First-principles data

## Cd2OSe (Cmc21), at 300 K
DFT (r2SCAN) results
phonon thermal conductivity: 1.7 W/(m·K)
monoisotopic lattice thermal conductivity: 1.8 W/(m·K)
κL at 100 nm grain size: 1.4 W/(m·K)
thermal diffusivity α (lattice only): 0.93 mm²/s
constant-volume volumetric heat capacity ρc_v: 1.87 MJ/(m³ K)
anharmonic linewidth/frequency (heat-capacity-weighted, %): 3.9

## calcium uranium oxide (Ca3UO6) (R-3), mobile electrons
HSE06 + spin-orbit coupling results
remark: The electrons are so heavy that they may hop rather than move in bands, which the calculation assumes
thermopower at 300 K for a doping level of 1e+18 cm⁻³: -794 uV/K
thermopower at 300 K for a doping level of 1e+19 cm⁻³: -595 uV/K
thermopower at 300 K for a doping level of 1e+20 cm⁻³: -396 uV/K
thermopower at 300 K for a doping level of 1e+21 cm⁻³: -193 uV/K

## rubidium aluminum fluoride (RbAlF4) (Pmmn)
DFT (r2SCAN) results
specific heat capacity at constant volume cV (T = 298 K): 0.643 J/g·K

## ReO2F3 (P21/c)
r²SCAN+rVV10 results
maximum phonon wavenumber: 1080 1/cm
highest zone-centre LO frequency: 1080 1/cm
average phonon frequency ⟨ω⟩: 376 1/cm
Debye temperature from the mean phonon frequency: 721 K
largest phonon band gap: 283 1/cm
vibrational energy at 0 K: 69.9 meV atom⁻¹